According to DFT (r2SCAN), Sc3Rh (Pnma) has a density of electronic states g(E) within roughly 0.4 eV on either side of the Fermi level of 0.933 states/eV per atom.
At the r²SCAN+D3(BJ) level, substitutional Ir on the Se site (site 3 of 3) in ZrSe3 (P21/m, monoclinic) (on 1 of 24 sublattice sites) shows a density of electronic states g(E) within roughly 0.4 eV on either side of the Fermi level of 0.119 states/eV per atom, an electron spin polarization in an energy window around EF of -28.00 %, a total spin moment per cell of 1 Bohr magnetons and a highest spin moment of any atom of 0.833 Bohr magnetons.